| Formula | Symmetry | System | Method | Result |
|---|---|---|---|---|
| epsilon-SnAg3 | Pmmn | shear strain of +3% between the [010] and [001] directions | AM05 | N(E) within ~0.2 eV of E_F 0.283 states/eV per atom |
| MgNi2 | Pnma | on the lattice of MgPd2 | HSE06 | magnetization M 0.61 μ_B/atom |